Simulation summary

Crystal  Space group  Functional  Remark  ΔE$_f$ [eV atom⁻¹]
AgP$_3$O$_8$  C2/m  LDA  doubtful: it relaxed to a cell whose proportions differ from the given one's by over 8%  -2.02